DFT results

| Formula | System | Method | Remark | Result |
|---|---|---|---|---|
| hydroxylated monoclinic HfO2(-111), with 2.3 terminal OH and 2.3 bridging OH per nm² | reaction O-H* + Fe(iPr-amd)2 → O-Fe(iPr-amd)* + HiPr-amd (first ligand exchange; iPr-amd = N,N'-diisopropylacetamidinato), 1.31 nm² cell | rev-vdW-DF2//r2SCAN+rVV10 | not checked against measurements | E_ads before reaction (negative = bound) -1.27 eV; overall reaction energy, from separated reactants to separated products -0.78 eV; reaction energy at the most stable site found, from separated reactants to separated products -0.89 eV; reaction energy ΔE, separated reactants → adsorbed products (before desorption) -1.67 eV; energy needed to release the adsorbed product into the gas phase 0.89 eV |
| chlorinated α-Al2O3(0001) surface: 5.1 terminal Cl per nm², 5.1 bridging OH per nm² | reaction O-H* + BCl3 → O-BCl2* + HCl (first ligand exchange), cell area 1.37 nm² | HSE06-D3(BJ)//r2SCAN+rVV10 | not checked against measurements | adsorption energy E_ads of the reactant (negative = exothermic) -0.27 eV; reaction energy from separated reactants to separated products at the most favorable site found 0.85 eV |
| (2×1)-reconstructed Si(100) surface with each dimer atom capped by a single I | etch step (*Si)2(*SiI)SiI + NH3(g) → (*Si)2(*SiI)Si(NH2) + HI(g) (NH3 replacing I), cell area 1.18 nm² | RPBE//r2SCAN+rVV10 | not checked against measurements; includes the strain of a crowded layer | adsorption energy E_ads before reaction (negative = exothermic) -0.02 eV; energy of the separated products relative to the separated reactants -0.02 eV; energy of the adsorbed products relative to the separated reactants 0.12 eV; energy required to desorb the volatile reaction product -0.13 eV |
| otherwise H-covered diamond(111) | reaction H(g) + SiH2Cl* → SiH2* + HCl(g) (abstraction by a radical) at a surface C atom, a neighbouring C bears H, 0.88 nm² cell | HSE06-D3(BJ)//r2SCAN+rVV10 | not checked against measurements | E_ads before reaction (negative = bound) -0.03 eV; overall reaction energy, from separated reactants to separated products 0.02 eV; reaction energy ΔE, separated reactants → adsorbed products (before desorption) -0.14 eV; energy needed to release the adsorbed product into the gas phase 0.16 eV |